DFT results

Tl2CSe3 (C2/c) / PET-OMat-S (machine-learned potential) (remark: doubtful: it relaxed to a cell whose proportions differ from the given one's by over 8%) / elastic Debye temperature θD: 78.28 K
LaRhGe (C2/m) / DFT-PBEsol / elastic Debye temperature θD: 248.7 K